First-principles data

Calculations on an O guest atom in an interstitial hole of the asymmetric 64° (8 -9 1 12)/(3 2 -5 -18) grain boundary of A3 (hcp) Ru (rank 134 among 159 sites, lowest MLIP energy first, solute density 0.8 nm⁻²) with DFT-PBEsol (remark: not checked against measurements) yield a segregation energy relative to the most stable bulk Ru site (negative = bound) of -0.29 eV.